Calculated properties

According to r²SCAN, interstitial H (charge +1) in low-density amorphous InGaZnO₄ (5.53 g/cm³) (remark: not checked against measurements; a learned potential made the glass; with the core hole its sign may differ; some sites aren't minima in HSE06; some sites include a lasting rearrangement of the glass) has a spread (1σ) of the initial-state O 1s BE shift among 37 sites, each the average over O within 4 Å of the defect not in hydroxyls, relative to the same atoms in the defect-free structure of 0.09 eV.

According to r²SCAN, an O vacancy holding two H (charge +2) in amorphous In₂O₃ (remark: not checked against measurements; a learned potential made the glass; with the core hole its sign may differ) has a spread (1σ) of the initial-state O 1s BE shift among 7 sites, each the average over O within 4 Å of the defect not in hydroxyls, relative to the same atoms in the defect-free structure of 0.05 eV.